{"formula": "a-SiO2 functionalized with OH at 4.1 groups/nm²", "case": "C atom (in C12H33HfN4; bonded to 3 H and C; C-C 1.52 Å) of reacted Hf(NEtMe)4 (turned into C12H33HfN4 (with H from the slab, on O)), at a coverage of 0.69/nm²", "xc": "r²SCAN ΔSCF on r²SCAN+rVV10 geometries", "remark": "not checked against measurements; one small patch, and a learned potential made the glass; the surface is metastable, as it has a lower form; other products may be lower", "C 1s binding energy shift relative to C bonded to 3 H and one C in gas-phase Hf(NEtMe)4 [eV]": 0.06, "initial-state part of the C 1s shift (relative to C bonded to 3 H and C in gaseous Hf(NEtMe)4) [eV]": 0.58, "final-state (screening) part of the C 1s shift (relative to C bonded to 3 H and C in gaseous Hf(NEtMe)4) [eV]": -0.52}
{"formula": "clean Mo(110)", "case": "C atom (in C6H18HfN3; bonded to 3 H and N; C-N 1.45 Å) of the adsorbed product of the step Hf(NMe2)4 → Hf(NMe2)3* + NMe2*, at a coverage of 0.89/nm²", "xc": "PBEsol ΔSCF on r²SCAN+rVV10 geometries", "remark": "not checked against measurements; the product may have lower forms; the hole is probably overscreened in this small cell; a charge-transfer final state, so the main line may lie higher", "vacuum-referenced C 1s binding-energy shift (work function of the adsorbate-free surface added) vs. C bonded to 3 H and N in gas-phase tetrakis(dimethylamino)hafnium [eV]": -0.42}
{"formula": "O-precovered Ru(0001) (0.25 ML, hcp sites, 2×2)", "case": "C atom (bonded to H and 2 C; one of 5 alike) of intact adsorbed aniline, at a coverage of 0.99/nm²", "xc": "RPBE ΔSCF on r²SCAN+rVV10 geometries", "remark": "not checked against measurements", "ΔEB(C 1s) with Φ of the adsorbate-free surface added, referenced to the C site in gaseous PhNH2 bonded to H and 2 C at heavy-atom distances of 1.39 and 1.39 Å [eV]": -0.63}
{"formula": "Ir(111), with a quarter layer of O in fcc hollows (2×2)", "case": "C atom (bonded to 3 H and C; 2.7 Å above the adsorbate-free surface's top heavy atom) of intact adsorbed Ru(EtCp)2, coverage 0.98 per nm²", "xc": "PBEsol ΔSCF on r²SCAN+rVV10 geometries", "remark": "not checked against measurements; partly dissociated, with a bond stretched by over 18%; the hole is probably overscreened in this small cell", "core-level C 1s binding-energy shift (relative to C bonded to 3 H and C in gaseous Ru(EtCp)2, after adding the adsorbate-free surface's work function) [eV]": 0.00}
{"formula": "hydroxylated monoclinic HfO2(-111), with 2.3 terminal OH and 2.3 bridging OH per nm²", "case": "C atom (in C10H24MoN3; bonded to 3 H and C; 2.3 Å above the adsorbate-free surface's top heavy atom; one of 3 alike) of the adsorbed product of the step O-H* + Mo(NtBu)2(NMe2)2 → O-Mo(NtBu)2(NMe2)* + HNMe2, coverage 0.76 per nm²", "xc": "HSE06 ΔSCF on r²SCAN+rVV10 geometries", "remark": "not checked against measurements; the product may have lower forms", "core-level C 1s binding-energy shift (relative to C bonded to 3 H and C in gaseous Mo(NtBu)2(NMe2)2) [eV]": -0.45}
{"formula": "hydroxylated (0001) surface of α-Al2O3 with a bridging OH density of 15.3 nm⁻²", "case": "C atom (bonded to 3 H and Al; one of 2 alike) of intact adsorbed AlMe2(OiPr), at a coverage of 0.73/nm²", "xc": "r²SCAN ΔSCF on r²SCAN+rVV10 geometries", "remark": "not checked against measurements", "C 1s binding energy shift relative to C bonded to 3 H and Al in gas-phase AlMe2(OiPr) [eV]": -2.10, "initial-state part of the C 1s shift (relative to C bonded to 3 H and Al in gaseous AlMe2(OiPr)) [eV]": -1.22, "final-state (screening) part of the C 1s shift (relative to C bonded to 3 H and Al in gaseous AlMe2(OiPr)) [eV]": -0.88}
{"formula": "a-InGaZnO4 functionalized with OH at 6.9 groups/nm²", "case": "C atom (bonded to 3 H and N; C-N 1.47 Å; one of 5 alike) of intact adsorbed ZrCp(NMe2)3, at a coverage of 0.86/nm²", "xc": "HSE06 ΔSCF on r²SCAN+rVV10 geometries", "remark": "not checked against measurements; one small patch, and a learned potential made the glass; the surface is metastable, as it has a lower form; at best metastable, as a reacted form is lower", "shift in C 1s binding energy from that of C bonded to 3 H and N in tris(dimethylamido)cyclopentadienylzirconium vapour [eV]": -0.28}
{"formula": "bare Cu(111)", "case": "C atom (bonded to H and 2 C; one of 3 alike) of intact adsorbed benzaldehyde, coverage 1.14 per nm²", "xc": "r²SCAN ΔSCF on r²SCAN+rVV10 geometries", "remark": "not checked against measurements", "core-level C 1s binding-energy shift (relative to C bonded to H and 2 C in gaseous benzaldehyde, 1.39 and 1.39 Å from its heavy neighbours, after adding the adsorbate-free surface's work function) [eV]": -1.64, "initial-state part of the C 1s shift (relative to C bonded to H and 2 C in gaseous benzaldehyde, 1.39 and 1.39 Å from its heavy neighbours, after adding the adsorbate-free surface's work function) [eV]": 1.51, "final-state (screening) part of the C 1s shift (relative to C bonded to H and 2 C in gaseous benzaldehyde, 1.39 and 1.39 Å from its heavy neighbours, after adding the adsorbate-free surface's work function) [eV]": -3.15}